Within MEAM (force field), 3C-SiC (F-43m) is found to have a highest zone-centre vibration of the computed cell of 1140 cm⁻¹ and an energy of mixing from Si and C in the Fd-3m structure of -375.3 meV/atom.
The (0001) surface plane of ilmenite-type magnesium metastannate (R$\bar{3}$, #148) (slab thickness = 18.8 Å) was studied in HSE06@PBE, where its electron affinity equals 2.94 eV.
The (100) surface of BaFeCoAs2 (I-4m2) (3.9 Å film) was studied in DFT-PBE (remark: doubtful), where its mean distance to the nearest neighbour equals 2.509 Å, its distance between the film's outermost nuclei equals 3.253 Å and its shortest distance between two atoms equals 2.290 Å.
ordered Hf$_{0.5}$Zr$_{0.5}$GeO$_{4}$ (P422, #89) was studied in MACE-MPA-0 (machine-learned potential), where its elastic constant C44 equals 59.58 GPa, its highest zone-centre vibration of the computed cell equals 744.7 cm⁻¹, its Poisson's ratio (Hill average) equals 0.349, its longitudinal speed of sound in a polycrystal equals 6.743 km/s, its transverse speed of sound in a polycrystal equals 3.248 km/s and its elastic Debye temperature equals 495.4 K.
B substituting for Si in GeSiO4 (P21) (1 in 4) was studied in DFT-PBE, where its lattice constant a equals 5.002 Å, its lattice constant b equals 5.013 Å, its lattice constant c equals 6.984 Å, its mean distance from the doped site to its 4 nearest neighbours equals 1.466 Å and its change in volume per atom equals -5.654 %.
ordered Mg$_{0.25}$Cd$_{0.5}$Zn$_{0.25}$Te (Cm, #8) was studied in PET-OMat-S (machine-learned potential) (remark: without LO-TO splitting), where its highest zone-center phonon frequency equals 243 cm-1.
The neutral Hf vacancy in TiP-type hafnium monophosphide (P6$_{3}$/mmc, #194) (cell size N$_{atoms}$ = 32) was studied in DFT-PBEsol, where its density of states within about 0.4 eV of the Fermi level equals 0.324 states/eV per atom.
In experiments on Ga0.25Al0.75As (alloy, F-43m), the band gap is 2.0 eV (300 K, indirect, Schottky barrier photoresponse). Within GW (G0W0@PBE), ordered Ga$_{0.25}$Al$_{0.75}$As (Amm2, #38) is found to have a calculated band gap of 1.93 eV.
The (110) surface plane of ordered Ti$_{0.5}$Zr$_{0.5}$C (P4/mmm, #123) (slab thickness = 15.9 Å) was studied in PW91 (remark: doubtful: it includes the strain energy of another functional's geometry), where its surface energy equals 1.52 J/m2.
Within DFT-HSE06, ScBiSb2Te6 (Pm) (remark: doubtful: it includes the strain energy of another functional's geometry) is found to have an energy of mixing from BiSbTe3 and ScSbTe3 in the P2/m structure of -18.91 meV/atom.
Measurements on GaN (P63mc) find an electron affinity of 4.1 eV (n-type). The (11-20) surface of GaN (R-3m) (6.3 Å film) was studied in PBE+D3(BJ), where its electron affinity equals 3.47 eV.
Within PBE+D3(BJ), an I-on-S substitution (next to 3 Mo) in ordered W$_{0.75}$Mo$_{0.25}$S$_{0.5}$Se$_{1.5}$ (P3m1, #156) (1/6 substitution) (remark: doubtful) is found to have a net spin moment of the cell of 0.471 μB and a largest spin moment on one atom of 0.098 μB.